DFT results

- a-InGaO (In:Ga = 2:1), O atom (bonded to 3 In and 1 Ga; 3.98 Å from the defect) at interstitial H (charge -1; as a hydroxyl; nearest metals Ga at 2.4 Å, In at 2.6 Å, Ga at 2.8 Å, In at 3.0 Å and In at 3.1 Å): HSE06 on r2SCAN geometries (remark: such values missed their lab check; a learned potential made the glass; metals trap two of the electrons, and in HSE06 such forms are almost never as stable as charge +1) C_Q (e²qQ/h) of ¹⁷O 2.61 MHz
- Ir(111) slab with a p(2×2) array of O adatoms in threefold fcc positions (¼ monolayer), C atom (bonded to 3 H and B; one of 3 alike) of intact adsorbed BMe3, surface coverage 0.98 nm⁻²: r2SCAN on r2SCAN+rVV10 geometries initial-state Bader charge of C (no core hole) -0.59 e, QTAIM charge of C in the presence of the core hole, including the hole's charge -1.33 e, Bader electrons gained by the adsorbate upon core-hole creation (overestimates the charge transfer) 0.27